First-principles data

## Si0.5Ge0.5(100)-(2×1), with one Cl on each dimer atom, etch step (*Ge)2GeCl2 + H(g) → (*Ge)GeHCl2 + *Ge• (H• breaking the Ge-Ge back bond; once the site has reacted with 1 Cl2), at a site where one Ge atom starts bonded to Cl at 2.14, Cl at 2.25, Ge at 2.43, Ge at 2.53 Å, 1.22 nm² cell
HSE06-D3(BJ)//r2SCAN+rVV10 with a ωB97M-V cluster correction results
remark: not checked against measurements; includes the strain of a crowded layer; one random arrangement of the alloy
reaction energy relative to the separated reactants: -2.26 eV

## zincblende BN, phosphorus interstitial defect, charge +1, no free-carrier scattering, 1e20 defects/cm³
HSE06 (partly with r2SCAN force constants) + T-matrix and Boltzmann transport results
remark: the same calculation in r2SCAN missed its lab check on dopants that give free carriers; the defect's scattering is probably a little low
relative reduction in κph (300 K): 71 %
thermal resistivity increment ΔW (300 K): 2.7 m K/kW

## α-quartz SiO₂ [P3₂21], oxygen-site carbon, charge 0, spin 1, about C1 symmetry, nucleus: O with 2 Si at 1.61 to 1.62 Å, 2.79 Å from the atom with the most spin
HSE06 hybrid DFT results
isotropic ¹⁷O hyperfine constant A_iso: -2.01 MHz
oxygen-17 anisotropic hyperfine constant b, defined by A∥ = a + 2b: -2.17 MHz
¹⁷O nuclear quadrupole coupling e²Qq/h: -5.15 MHz
EFG asymmetry (Vxx − Vyy)/Vzz: 0.27
Voronoi spin population of the atom: 0.028 electrons
l = 0 projected spin population in the atom's PAW sphere: 0.001 electrons

## the reaction MoOCl3(g) + 3/2 H2O(g) → Mo(s) + 5/4 O2(g) + 3 HCl(g)
RPBE//rev-vdW-DF2 results
remark: this method missed its lab check, putting depositions too far uphill
ZPE-uncorrected reaction energy (electronic energies only): 6.55 eV
free energy change of the reaction at 200 °C, 1 bar of each gas: 5.39 eV
free energy change of the reaction at 300 °C, 1 bar of each gas: 5.20 eV
free energy change of the reaction at 400 °C, 1 bar of each gas: 5.02 eV

## polar orthorhombic Pca21 phase of HfO₂ in which lanthanum replaces 6.25% of the cations, filling consecutive cation planes normal to c one at a time, and 1.56% of the oxygen atoms are removed for charge balance, stress-free, Hf30La2O63 cell, uniform polarization reversal with oxygen crossing the cation planes, through Pbcm
r2SCAN+rVV10 results
remark: not checked against measurements
energy barrier to polarisation reversal, ΔEb: 142.1 meV per formula unit
total energy change on polarization reversal with the dopant configuration frozen: -0.1 meV per formula unit
spontaneous polarisation along c, taken as half the switched charge: 63.5 μC cm⁻²

## gas-phase dissociative ionization e⁻ + AuMe(N2) → Au(N2)⁺ (rearranged) + CH3 + 2 e⁻
ωB97M-V//ωB97X-D3(BJ) results
remark: not checked against measurements
thermodynamic threshold (T = 0 K): 11.01 eV

## amorphous In-Ga-Zn oxide (In:Ga:Zn = 5:1:6), In atom (bonded to 5 O; 2.63 Å from the defect) at interstitial H (charge -1; as a hydroxyl; nearest metals Zn at 2.5 Å, In at 2.6 Å, In at 2.6 Å, Ga at 2.7 Å and Zn at 2.9 Å)
HSE06 on r2SCAN geometries results
remark: such values missed their lab check, which had only other elements; a learned potential made the glass; it may ionize in a larger cell; metals trap two of the electrons, and in HSE06 such forms are almost never as stable as charge +1; the sign means little, as η is near 1
indium-115 quadrupolar coupling C_Q: 149 MHz

## CoSi [P2₁3], suspended (100)-oriented film, 0.88 nm in thickness,, 16 atomic layers, both faces Co/Si-terminated and cut 0.87 Å above the next Co/Si layer, 300 K, current along the less conductive in-plane <100> axis
r2SCAN meta-GGA results
remark: not checked against measurements; magnetic here, unlike the bulk, perhaps spuriously; functionals differ widely on its moments
G_ball/W: 2.04 G₀/nm
specific ballistic conductance Gb/A: 0.180 ×10¹⁵ S/m²
(G_bal/A)/(G_bal/A)_bulk: 2.74
conductivity relative to bulk at the same constant relaxation time: 3.38
majority-spin fraction of the ballistic conductance: 48 %

## Zr(NMe2)4 adsorbed on bare rutile TiO2(110), coverage 0.87 per nm², reacted: split into ZrC6H18N3 (on O and Ti) and C2H6N (on Ti), 1 Zr-N bond opened
HSE06-D3//r2SCAN+rVV10 results
remark: not checked against measurements; depends on the slab's thickness; other products may be lower
reactive chemisorption energy, gas-phase reference (negative = exothermic): -4.54 eV

## anatase-type TiO₂ with Sn occupying 5 of the Ti sites in 8 formula units, one quasi-random cell, stress-free, space group P2, the ideal anatase cell's axes a ≤ b
PBEsol on r2SCAN+rVV10 geometries results
remark: this method missed its lab check
ε∞,aa: 4.80
bb component of the electronic dielectric tensor: 4.80
ε^∞_cc: 4.82

## gas-phase reaction Hf(NMe2)2(OH)2 → Hf(NMe2)(OH)2 + NMe2
a collision-limit estimate on ωB97M(2)//PBE0-D3(BJ) results
remark: not checked against measurements
log₁₀ of the upper-bound high-pressure-limit rate coefficient in s⁻¹ at 200 °C: -23.1
log₁₀ of the upper-bound high-pressure-limit rate coefficient in s⁻¹ at 300 °C: -15.9
log₁₀ of the upper-bound high-pressure-limit rate coefficient in s⁻¹ at 400 °C: -10.8

## Pt₂ZrIn [Fm3̄m], r2SCAN structure
PBEsol + Boltzmann transport with a constant mean free path results
remark: not checked against measurements; the lattice has imaginary phonons at 295 K in one or more functionals
three-axis-averaged transverse orbital Δρ/ρ(0) at Bℓ = 100 T nm (ℓ the mean free path): 1.5 %
three-axis-averaged transverse orbital Δρ/ρ(0) at Bℓ = 1000 T nm (ℓ the mean free path): 47 %
orbital Δρ∥/ρ0 averaged over three axes at Bℓ = 100 T·nm: 0.97 %
orbital Δρ∥/ρ0 averaged over three axes at Bℓ = 1000 T·nm: 19 %

## CH₃N(a) → CH₂N(a) + H(a) on the Ru(101̄5) facet
optB88-vdW//rev-vdW-DF2 results
remark: the same calculation in rev-vdW-DF2 missed its lab check
activation energy (Ea) relative to the adsorbed reactant state: 0.67 eV

## amorphous indium gallium zinc oxide with an atomic ratio of In:Ga:Zn = 2:1:2, In atom (bonded to 5 O at 2.12 to 2.25 Å), defect-free, quenched sample 2
r2SCAN with semicore states results
remark: such values missed their lab check, which had only other elements; a learned potential made the glass
indium-115 quadrupolar coupling C_Q: -204 MHz

## C54 TiSi2(001) / 2.6 O atoms per nm² / bcc Mo(110) junction, listed from the bottom up, matched at 4:11 surface cells, strained by up to 2%, each crystal's close-packed rows turned from the last one's by 13°, with a the shortest axis and c the longest
r2SCAN meta-GGA results
remark: this method missed its lab check; an idealized interface; it has moments that may be an artifact
smallest work of separation among the possible fracture planes: 2.17 J m⁻²

## HfZrO4 [Pc], Ar migration by the interstitial mechanism, an ordered alloy, path: the lowest for long-range travel along one line, charge 0
DFT (PBEsol) results
remark: depends on the cell's size; a rival form or path lies close; not checked against measurements
activation volume for migration (positive when the barrier increases with pressure): -0.8 Å3
dE_m/dε for in-plane biaxial strain, (001) plane (ε > 0 in tension): 116 meV/%
slope of the hopping barrier versus tensile strain for uniaxial loading along [100]: 56 meV/%